r2SCAN on r2SCAN+rVV10 geometries predicts that an F atom (bonded to Xe, and to Hf of the surface) of intact adsorbed XeF2 on hydroxylated monoclinic HfO2(001), with 7.6 bridging OH per nm² (coverage 0.95 per nm²) (remark: at best metastable, as a reacted form is lower; less sure, as electrons probably drifted into a level that the hole pulls down) has a QTAIM charge of F in the presence of the core hole, including the hole's charge of -0.02 e and a screening electrons gained by the adsorbate with the core hole (Bader count, which overstates charge transfer) of 0.25.
r2SCAN on r2SCAN+rVV10 geometries gives an F atom (in C2F2; bonded to C; F-C 1.34 Å) of reacted hexafluorobutadiene (split into C2F3 (on N and Si), C2F2 (on N and Si) and F (on Si)) on bare (0001)-oriented β-Si<sub>3</sub>N<sub>4</sub> surface (coverage 0.67 × 10¹⁴ cm⁻²) (remark: the surface is metastable, as it has a lower form; other products may be lower) a ground-state Bader charge of F of -0.66 e, a QTAIM charge of F in the presence of the core hole, including the hole's charge of 0.06 e and a screening electrons gained by the adsorbate with the core hole (Bader count, which overstates charge transfer) of 0.38.